{"compound": "elementary step Al(C2H5)3Cl* → Al(C2H5)3* + Cl* at the Al/Rh-terminated (110) surface of RhAl", "method": "rev-vdW-DF2", "remark": "the barrier may be too low, as DFT didn't follow the whole path", "Al-Cl bond length in the transition state (breaking bond) [angstrom]": 3.24, "magnitude of the imaginary vibrational wavenumber at the saddle point, slab kept rigid [cm-1]": 33, "q_Bader(ads) at the TS [e]": -0.68, "ZPE correction to the forward barrier [eV]": -0.09}
{"compound": "the reaction AlCl2* → AlCl* + Cl* on Cu(111)", "method": "rev-vdW-DF2", "Al-Cl bond length in the transition state (breaking bond) [angstrom]": 2.84, "magnitude of the imaginary vibrational wavenumber at the saddle point, slab kept rigid [cm-1]": 73, "q_Bader(ads) at the TS [e]": 0.27, "ZPE correction to the forward barrier [eV]": -0.02}
{"compound": "the reaction AlClI2* → AlI2* + Cl* on Al/Ni-terminated NiAl(110)", "method": "rev-vdW-DF2", "Al-Cl bond length in the transition state (breaking bond) [angstrom]": 3.21, "magnitude of the imaginary vibrational wavenumber at the saddle point, slab kept rigid [cm-1]": 36, "q_Bader(ads) at the TS [e]": -0.39, "ZPE correction to the forward barrier [eV]": -0.01}
{"compound": "the reaction AlCl3F* → AlCl2F* + Cl* on Al-terminated γ-TiAl(110)", "method": "rev-vdW-DF2", "Al-Cl bond length in the transition state (breaking bond) [angstrom]": 2.79, "magnitude of the imaginary vibrational wavenumber at the saddle point, slab kept rigid [cm-1]": 41, "q_Bader(ads) at the TS [e]": -2.06, "ZPE correction to the forward barrier [eV]": 0.00}
{"compound": "loss of one Cl atom from adsorbed AlClI to the surface, forming AlI* and Cl*, on Al-terminated Al3Ti(110)", "method": "rev-vdW-DF2", "Al-Cl bond length in the transition state (breaking bond) [angstrom]": 3.26, "magnitude of the imaginary vibrational wavenumber at the saddle point, slab kept rigid [cm-1]": 65, "q_Bader(ads) at the TS [e]": -1.01, "ZPE correction to the forward barrier [eV]": -0.01}
{"compound": "loss of one Cl atom from adsorbed AlClI to the surface, forming AlI* and Cl*, on Al-terminated CuAl2(001) (θ phase)", "method": "rev-vdW-DF2", "Al-Cl bond length in the transition state (breaking bond) [angstrom]": 2.70, "magnitude of the imaginary vibrational wavenumber at the saddle point, slab kept rigid [cm-1]": 25, "q_Bader(ads) at the TS [e]": -1.03, "ZPE correction to the forward barrier [eV]": -0.02}
{"compound": "elementary step Al(C2H5)Cl2* → Al(C2H5)Cl* + Cl* at the Al/Co-terminated (110) surface of CoAl", "method": "rev-vdW-DF2", "remark": "the saddle is mainly another motion than the bond's breaking", "Al-Cl bond length in the transition state (breaking bond) [angstrom]": 2.33, "magnitude of the imaginary vibrational wavenumber at the saddle point, slab kept rigid [cm-1]": 13, "q_Bader(ads) at the TS [e]": -0.11, "ZPE correction to the forward barrier [eV]": -0.01}
{"compound": "reaction Al(acac)Cl* → Al(acac)* + Cl* on Al-terminated RuAl(100)", "system": "acac: acetylacetonate", "method": "rev-vdW-DF2", "remark": "the saddle has no imaginary mode on a rigid slab", "Al-Cl bond length in the transition state (breaking bond) [angstrom]": 3.65, "q_Bader(ads) at the TS [e]": -2.50, "ZPE correction to the forward barrier [eV]": -0.04}
{"compound": "elementary step AlH2Cl* → AlH2* + Cl* at the Al/Sc-terminated (111) surface of Al3Sc", "method": "rev-vdW-DF2", "remark": "the saddle has no imaginary mode on a rigid slab", "Al-Cl bond length in the transition state (breaking bond) [angstrom]": 2.39, "q_Bader(ads) at the TS [e]": -0.73, "ZPE correction to the forward barrier [eV]": -0.02}